First-principles data

Calculations on the reaction Si-O + HCl → Si-Cl + H-O of one molecule with one Si-O bond in carbon-doped oxide (SiCOH) with two CH3 for every three Si (amorphous Si₂₇C₁₈O₄₅H₅₄ model) (at one 1.65 Å bond picked for a low transition state, with the attacked Si bonded to 3 O and 1 C, and the leaving O to 2 Si at an angle of 127° to the bond, in the product) with r2SCAN+rVV10 (remark: the glass is a bond-switching model) yield a distance from the attacked Si to the leaving O of 3.37 Å, a distance from the attacked Si to the molecule's Cl of 2.08 Å, a distance from the molecule's Cl to the transferred H of 2.31 Å and a distance from the leaving O to the transferred H of 0.96 Å.